Simulation summary

antipolar orthorhombic (Pbca) Hf0.5Zr0.5O2 with Si on 6.25% of the cation sites (clamped to the polar phase's (001) plane at -1% biaxial strain, in its own lowest orientation, one quasi-random Hf15Zr15Si2O64 cell) was studied in DFT (PBEsol) (remark: not checked against measurements), where its min(a_pc, b_pc, c_pc) equals 4.968 Å, its intermediate pseudocubic lattice parameter equals 5.050 Å and its longest cell edge in the pseudocubic setting equals 5.230 Å.
Within HSE06 on r2SCAN geometries, an In atom (bonded to 5 O; to 6 O without the defect; 3.81 Å from the defect) at an O vacancy (charge +2; the missing O was bonded to 3 In and 1 Ga; nearest metals Ga at 2.1 Å, In at 2.5 Å, In at 2.5 Å, In at 2.7 Å and In at 3.3 Å) in amorphous indium gallium zinc oxide with an atomic ratio of In:Ga:Zn = 3:1:1 (remark: such values missed their lab check, which had only other elements; a learned potential made the glass) is found to have a ¹¹⁵In quadrupole coupling C_Q (eQV_zz/h) of 245 MHz.
Within LAK, rock-salt TaC [Fm-3m] (remark: not checked against measurements) is found to have a product of bulk resistivity and electron mean free path, ρ₀λ, for constant mean free path of 6.97 ×10⁻¹⁶ Ω m².
Within transition-state theory on r2SCAN+rVV10 with RPBE's prefactor, a single Ru adatom on Mn-substituted Co(0001) (Mn in 1/4 of the top layer) (remark: not checked against measurements; functionals disagree on its spin; the added element's arrangement is assumed; the prefactor is assumed, and may be tenfold off) is found to have a surface exchange rate per path for the adatom at 25 °C of 4e-14 s⁻¹, a surface exchange rate per path for the adatom at 100 °C of 6.4e-09 s⁻¹, a surface exchange rate per path for the adatom at 250 °C of 0.0055 s⁻¹ and a surface exchange rate per path for the adatom at 400 °C of 11 s⁻¹.
gaseous CF2=CFCH=CH2 (name: 1,1,2-trifluoro-1,3-butadiene) was studied in binary-encounter-Bethe (BEB) theory on Hartree-Fock orbitals with an ωB97M-V threshold (remark: not checked against measurements), where its electron energy E_max at peak ionization cross section equals 97 eV.
Within r2SCAN+rVV10, Al substituting for Hf at the 180° domain wall on (010) in ferroelectric orthorhombic (Pca2_1) Hf0.5Zr0.5O2 (with the tetragonal pattern kept and the polar layers in register, cations ordered in planes that alternate along c, at -2% biaxial strain across the polar axis, charge -1, defect at (0, 0, 0) of the non-polar parent's cell, one defect per 53 Å² of wall, wall moving with oxygen staying in its cation tetrahedron) (remark: not checked against measurements; the periodic cell distorts the wall's potential step; a lower state, in which the wall leaves or distant rows reverse, isn't counted; corrected for a drift in the clean cell's energy; uncorrected for its images' field, which can attract the wall) is found to have a barrier to the wall stepping through the defect in the more favorable direction of 0.124 eV and a harder-direction activation barrier for a domain-wall step across the defect of 0.325 eV.
Within PW6B95-D3(BJ)//ωB97X-D3(BJ), the gas-phase oxidative addition Ru(C2H5)Cp(CO) + HI → RuH(C2H5)CpI(CO) (remark: the same calculation in ωB97M-V missed its lab check on transition metals' reaction enthalpies; a species has a lower, rearranged form) is found to have a reaction enthalpy ΔH_r (298 K) of -79.0 kJ/mol.
interstitially incorporated Sb in amorphous InGaZnO4 (E_F = E_g/2 above the VBM) was studied in r2SCAN+rVV10 on r2SCAN geometries (remark: not checked against measurements; a learned potential made the glass; the cell was lower at charge +3 and +4, which isn't counted), where its energetically favoured charge state equals 5 e.
Within LAK on r2SCAN geometries, Si3Ge in the P-4m2 structure with phosphorus substituting for 12.5% of the germanium (1.5×10²¹ dopant atoms per cm³) (ordered alloy, periodically repeated neutral dopants, lattice constants fixed at the undoped r2SCAN values, no SOC) (remark: the same calculation in HSE06 missed its lab check; the sampled k-points may miss some valleys) is found to have an optical mass of the pristine host at the same free-electron density with compensating jellium of 0.473 mₑ and a bare free-carrier plasmon energy of the impurity-free host with the same number of added electrons in jellium of 2.10 eV.
Al3Pd2 [P-3m1, trigonal] (stoichiometric compound) was studied in RPBE + transition-state theory with r2SCAN vibrations (remark: the same calculation in r2SCAN missed its lab check on diffusion in compounds; a lower path may exist), where its activation energy for net-transport (non-tracer) diffusion of Al along the c axis at 300 °C equals 0.95 eV, its log₁₀(D_c / cm² s⁻¹) for net Al transport at 100 °C (non-tracer) equals -14.0, its log₁₀(D_c / cm² s⁻¹) for net Al transport at 300 °C (non-tracer) equals -9.6 and its log₁₀(D_c / cm² s⁻¹) for net Al transport at 400 °C (non-tracer) equals -8.3.
Within DFT (r2SCAN), La-doped tetragonal (P42/nmc) Hf0.5Zr0.5O2 with La on 6.25% of cation sites and compensating vacancies on 1.56% of O sites (stress-free, Hf15Zr15La2O63 SQS supercell, one configuration) (remark: not checked against measurements; the tetragonal cell is distorted, and is tetragonal only on average) is found to have a min(a_pc, b_pc, c_pc) of 5.120 Å, an intermediate pseudocubic lattice parameter of 5.129 Å and a longest cell edge in the pseudocubic setting of 5.230 Å.
Within r2SCAN+rVV10, initially bare bixbyite Y2O3(111), after replacing 3.1 O per nm² by 2 Cl each (1.94 nm² cell) (remark: a rebuilt layer, which a real surface needn't reach; from a provisional projection) is found to have a back-bond strength as mean ICOHP before modification, Y–O bonds that stay intact at surface Y bonding to 2 added Cl of -3.76 eV and an ICOHP_avg,after of retained Y–O back bonds for surface Y coordinated by 2 added Cl of -3.78 eV.
An O atom (bonded to 1 In, 1 Ga and 1 Zn; 3.53 Å from the defect) at an O vacancy holding two H (charge 0; as two H on metals; the missing O was bonded to 2 Ga and 1 Zn; nearest metals Ga at 1.9 Å, Zn at 2.1 Å, Ga at 2.5 Å, Ga at 3.1 Å and Zn at 3.4 Å) in glassy InGaZnO4 was studied in HSE06 on r2SCAN geometries (remark: such values missed their lab check; a learned potential made the glass), where its electric quadrupole coupling constant C_Q of the O-17 nucleus equals 5.49 MHz.
Within DFT (r2SCAN), wurtzite Al0.67Sc0.33N with Y on 8.33% of the cation sites ((0001) film at 0% biaxial strain, one quasi-random Al28Sc16Y4N48 cell, single domain) (remark: not checked against measurements) is found to have a piezoelectric coefficient e33 of 2.51 C/m2, a piezoelectric coefficient e31 of -0.71 C/m2, a piezoelectric coefficient e15 of -0.26 C/m2 and an e31,f piezoelectric coefficient of a substrate-clamped film of -2.35 C/m2.
A surface Ru atom (bonded to H and 9 Ru, and to 2 B of the adsorbate; level with the adsorbate-free surface's top heavy atom) beside reacted B2H6 (split into B2H5 (on Ru) and H (on Ru)) on uncovered (0001) face of ruthenium (coverage = 0.99/nm2) was studied in PBEsol ΔSCF on r2SCAN+rVV10 geometries (remark: its lab check passed, but had no case like this; other products may be lower), where its Ru 3d5/2 binding energy (referenced to the Fermi level, calibrated to one measured line) equals 279.83 eV and its XPS chemical shift of Ru 3d5/2 from the substrate component equals -0.16 eV.
Within r2SCAN+rVV10//rev-vdW-DF2, SiCl2OCH3* dissociation to CH3O* + SiCl2* on NbSi2(10-12)-Si (remark: the same calculation in rev-vdW-DF2 missed its lab check) is found to have an E_a from the adsorbed reactant of 0.61 eV.